LDA run on AlGa2YN4 [P-42m] finished: calculated lowest direct band-gap energy E_dir = 2.265 eV
LDA run on GaInN2 [P3m1], uniaxial strain ∥ [1-100]: +1.5% finished: direction-averaged hole mass mh (harmonic mean) = 0.194 m₀, strain energy per atom = 1.760 meV atom⁻¹, uniaxial stress (+ tensile, − compressive) = 2.846 GPa